First-principles data

O diffusion along the Σ7 (0001) twist grain boundary in hcp Ru was studied in RPBE (remark: the same calculation in r2SCAN missed its lab check), where its relative energy of substitutional O, referenced to the most stable O state there equals 0.48 eV and its energy of O in the interstitial position above its ground-state configuration there equals 0.00 eV.